Cl-precovered Rh(211) (5.6 Cl per nm²) with adsorbed SiH4, A = 1.07 nm² / rev-vdW-DF2 (remark: an adsorbed state may be short-lived; only a state on top of the layer, and a chemisorbed one may have been missed; it may split as it lands) / adsorbate Si–H bond length: 1.49 Å
SiH4/CoSi2(111) (Si-terminated) with 3.4 EtCp/nm² preadsorbed, A = 1.49 nm² / rev-vdW-DF2 (remark: the layer has a lower arrangement that the search missed) / adsorbate Si–H bond length: 1.49 Å
SiH3Cl adsorbed on the Si-terminated TaSi2(10-12) surface pre-covered by 6.5 I nm⁻², A = 1.53 nm² / rev-vdW-DF2 (remark: the surface itself rearranges; an adsorbed state may be short-lived) / adsorbate Si–H bond length: 1.49 Å / adsorbate Si–Cl bond length: 2.08 Å